First-principles data

InAs, interstitial Fe atom; HSE06 (remark: this charge state isn't settled); shortest Fe–As separation, defect charge +2 2.57 angstrom
CuAu-ordered AlGaAs2 (space group P-4m2, no. 115), substitutional Fe on the Ga site, an ordered alloy; HSE06; shortest Fe–As separation, defect charge 0 2.45 angstrom; distance of the Fe atom from the lattice site, charge 0 0.01 angstrom; shortest Fe–As separation, defect charge -1 2.46 angstrom; distance of the Fe atom from the lattice site, charge -1 0.01 angstrom